DFT results

Compound, Space group, Functional, Result
MgPdCuAu, Pmmm, DFT (r2SCAN), 11 component of the elastic stiffness tensor in Voigt notation 169 GPa; 12 component of the elastic stiffness tensor in Voigt notation 106 GPa; 13 component of the elastic stiffness tensor in Voigt notation 109 GPa; 22 component of the elastic stiffness tensor in Voigt notation 191 GPa; 23 component of the elastic stiffness tensor in Voigt notation 111 GPa; 33 component of the elastic stiffness tensor in Voigt notation 194 GPa
C8H5F, P21, r2SCAN+rVV10, 46 component of the elastic stiffness tensor in Voigt notation 0.0 GPa
Sr2MgAs2, Cmc21, r2SCAN+rVV10, 44 component of the elastic stiffness tensor in Voigt notation 25.9 GPa; 55 component of the elastic stiffness tensor in Voigt notation 36.9 GPa; 66 component of the elastic stiffness tensor in Voigt notation 34.9 GPa
AgTe, C2/m, r2SCAN+rVV10, 44 component of the elastic stiffness tensor in Voigt notation 4.4 GPa; 55 component of the elastic stiffness tensor in Voigt notation 17.8 GPa; 66 component of the elastic stiffness tensor in Voigt notation 10.4 GPa; 15 component of the elastic stiffness tensor in Voigt notation -6.0 GPa; 25 component of the elastic stiffness tensor in Voigt notation 1.1 GPa; 35 component of the elastic stiffness tensor in Voigt notation 0.6 GPa
C10H6N4O5Zn, P-1, r2SCAN+rVV10, 11 component of the elastic stiffness tensor in Voigt notation 27.4 GPa; 12 component of the elastic stiffness tensor in Voigt notation 21.9 GPa; 13 component of the elastic stiffness tensor in Voigt notation 29.0 GPa; 22 component of the elastic stiffness tensor in Voigt notation 78.1 GPa; 23 component of the elastic stiffness tensor in Voigt notation 43.4 GPa; 33 component of the elastic stiffness tensor in Voigt notation 136 GPa
C20H34N4O18U2, P-1, r2SCAN+rVV10, 11 component of the elastic stiffness tensor in Voigt notation 22.4 GPa; 12 component of the elastic stiffness tensor in Voigt notation 13.5 GPa; 13 component of the elastic stiffness tensor in Voigt notation 14.3 GPa; 22 component of the elastic stiffness tensor in Voigt notation 27.6 GPa; 23 component of the elastic stiffness tensor in Voigt notation 12.6 GPa; 33 component of the elastic stiffness tensor in Voigt notation 42.1 GPa
YbNiSi2, Cmcm, DFT (r2SCAN), 11 component of the elastic stiffness tensor in Voigt notation 183 GPa; 12 component of the elastic stiffness tensor in Voigt notation 75.4 GPa; 13 component of the elastic stiffness tensor in Voigt notation 45.9 GPa; 22 component of the elastic stiffness tensor in Voigt notation 189 GPa; 23 component of the elastic stiffness tensor in Voigt notation 105 GPa; 33 component of the elastic stiffness tensor in Voigt notation 232 GPa
La4PdPTe2, P2/m, r2SCAN+rVV10, 44 component of the elastic stiffness tensor in Voigt notation 37.9 GPa; 55 component of the elastic stiffness tensor in Voigt notation 29.1 GPa; 66 component of the elastic stiffness tensor in Voigt notation 23.9 GPa; 15 component of the elastic stiffness tensor in Voigt notation -0.1 GPa; 25 component of the elastic stiffness tensor in Voigt notation 4.9 GPa; 35 component of the elastic stiffness tensor in Voigt notation 1.1 GPa
Ni2PdZn8, C2/m, DFT (r2SCAN), 44 component of the elastic stiffness tensor in Voigt notation 76.0 GPa; 55 component of the elastic stiffness tensor in Voigt notation 29.6 GPa; 66 component of the elastic stiffness tensor in Voigt notation 83.6 GPa; 15 component of the elastic stiffness tensor in Voigt notation -7.6 GPa; 25 component of the elastic stiffness tensor in Voigt notation 15.7 GPa; 35 component of the elastic stiffness tensor in Voigt notation 4.2 GPa
InMo6S8 Chevrel phase, -, DFT (r2SCAN), 15 component of the elastic stiffness tensor in Voigt notation 10.7 GPa
Li4TaO5, I4/m, DFT (r2SCAN), 16 component of the elastic stiffness tensor in Voigt notation -3.5 GPa
Hf4FeCuP2, Pm, DFT (r2SCAN), 46 component of the elastic stiffness tensor in Voigt notation 13.1 GPa
Ca2CoPtO6, P-1, r2SCAN+U, 24 component of the elastic stiffness tensor in Voigt notation 5.1 GPa; 25 component of the elastic stiffness tensor in Voigt notation 13.2 GPa; 26 component of the elastic stiffness tensor in Voigt notation -14.4 GPa; 34 component of the elastic stiffness tensor in Voigt notation -4.6 GPa; 35 component of the elastic stiffness tensor in Voigt notation 28.5 GPa; 36 component of the elastic stiffness tensor in Voigt notation 6.5 GPa
InPS4, I-4, DFT (r2SCAN), 16 component of the elastic stiffness tensor in Voigt notation 1.5 GPa
Hf2Co2Ni5, C2/m, DFT (r2SCAN), 44 component of the elastic stiffness tensor in Voigt notation 90.0 GPa; 55 component of the elastic stiffness tensor in Voigt notation 52.0 GPa; 66 component of the elastic stiffness tensor in Voigt notation 82.1 GPa; 15 component of the elastic stiffness tensor in Voigt notation -15.9 GPa; 25 component of the elastic stiffness tensor in Voigt notation 28.1 GPa; 35 component of the elastic stiffness tensor in Voigt notation -6.4 GPa
PdRhTe4, P2/m, r2SCAN+rVV10, 11 component of the elastic stiffness tensor in Voigt notation 69.3 GPa; 12 component of the elastic stiffness tensor in Voigt notation 35.2 GPa; 13 component of the elastic stiffness tensor in Voigt notation 39.6 GPa; 22 component of the elastic stiffness tensor in Voigt notation 128 GPa; 23 component of the elastic stiffness tensor in Voigt notation 47.9 GPa; 33 component of the elastic stiffness tensor in Voigt notation 137 GPa
Pr2Zn5Sn, Cmcm, DFT (r2SCAN), 11 component of the elastic stiffness tensor in Voigt notation 142 GPa; 12 component of the elastic stiffness tensor in Voigt notation 38.8 GPa; 13 component of the elastic stiffness tensor in Voigt notation 49.0 GPa; 22 component of the elastic stiffness tensor in Voigt notation 145 GPa; 23 component of the elastic stiffness tensor in Voigt notation 31.0 GPa; 33 component of the elastic stiffness tensor in Voigt notation 153 GPa
Tl(HF)2(AsF6)F2, P21/c, r2SCAN+rVV10, 44 component of the elastic stiffness tensor in Voigt notation 5.2 GPa; 55 component of the elastic stiffness tensor in Voigt notation 14.5 GPa; 66 component of the elastic stiffness tensor in Voigt notation 28.2 GPa; 15 component of the elastic stiffness tensor in Voigt notation 0.5 GPa; 25 component of the elastic stiffness tensor in Voigt notation 0.9 GPa; 35 component of the elastic stiffness tensor in Voigt notation 7.6 GPa
ScPd6Au5, Immm, DFT (r2SCAN), 44 component of the elastic stiffness tensor in Voigt notation 80.7 GPa; 55 component of the elastic stiffness tensor in Voigt notation 51.2 GPa; 66 component of the elastic stiffness tensor in Voigt notation 74.9 GPa
Ba3InSi, C2/m, DFT (r2SCAN), 11 component of the elastic stiffness tensor in Voigt notation 31.3 GPa; 12 component of the elastic stiffness tensor in Voigt notation 11.3 GPa; 13 component of the elastic stiffness tensor in Voigt notation 6.4 GPa; 22 component of the elastic stiffness tensor in Voigt notation 34.1 GPa; 23 component of the elastic stiffness tensor in Voigt notation 11.8 GPa; 33 component of the elastic stiffness tensor in Voigt notation 38.8 GPa
ordered Sr0.5Ca1.5Sn, Pmc21, DFT (r2SCAN), 11 component of the elastic stiffness tensor in Voigt notation 63.9 GPa; 12 component of the elastic stiffness tensor in Voigt notation 28.2 GPa; 13 component of the elastic stiffness tensor in Voigt notation 20.5 GPa; 22 component of the elastic stiffness tensor in Voigt notation 60.2 GPa; 23 component of the elastic stiffness tensor in Voigt notation 16.3 GPa; 33 component of the elastic stiffness tensor in Voigt notation 47.7 GPa
ZrNbW, Imma, DFT (r2SCAN), 44 component of the elastic stiffness tensor in Voigt notation 69.9 GPa; 55 component of the elastic stiffness tensor in Voigt notation 59.4 GPa; 66 component of the elastic stiffness tensor in Voigt notation 51.9 GPa
Hf2ZrFe4Si4, Immm, DFT (r2SCAN), 11 component of the elastic stiffness tensor in Voigt notation 248 GPa; 12 component of the elastic stiffness tensor in Voigt notation 124 GPa; 13 component of the elastic stiffness tensor in Voigt notation 99.8 GPa; 22 component of the elastic stiffness tensor in Voigt notation 254 GPa; 23 component of the elastic stiffness tensor in Voigt notation 63.1 GPa; 33 component of the elastic stiffness tensor in Voigt notation 312 GPa
Pb2Fe(CN)6, P-3, r2SCAN+rVV10, 15 component of the elastic stiffness tensor in Voigt notation -3.5 GPa